Crystal; Symmetry; System; Method; Result
Ti2Cu3; P4/nmm; (001) surface; RPBE; hydrogen adsorption energy calculated with the RPBE functional -0.55 eV
Ti(CO3)2(0 1 1) surface; P21/c; -; DFT (r2SCAN); surface formation energy 0.6 J/m2
Hf2ZrIrN; Cmcm; -; DFT (r2SCAN); calculated energy gap 0.0 eV
K2AgVS4; Fddd; -; DFT (r2SCAN); "crystal density 2.88 g/cm³; decomposition energy (negative if stable) -10 meV/atom; cohesion energy 3.75 eV atom⁻¹"